CuHgInTe<sub>3</sub> in P1 by MACE-MPA-0 (machine-learned potential) -> volume 33 Å³ per atom
epsilon-tantalum mononitride in P-62m, +1.6% biaxial strain in the (0001) plane, other dimensions held by r2SCAN+D3(BJ)+SOC -> density of states within about 0.2 eV of the Fermi level 0.091 states/eV per atom, energy relative to the unstrained cell 13.91 meV/atom, mean in-plane stress, positive in tension 12.00 GPa
ordered Ba<sub>0.5</sub>Sr<sub>0.5</sub>Mg<sub>2</sub> in Imm2 by rev-vdW-DF2 -> theoretical band gap 0.0 eV
scandium sesquisulfide in R-3, at 1.5 GPa by SCAN+rVV10 -> theoretical smallest direct gap 2.104 eV [measured: Sc2S3 (Fddd) at ambient pressure: band gap = 2.8 eV]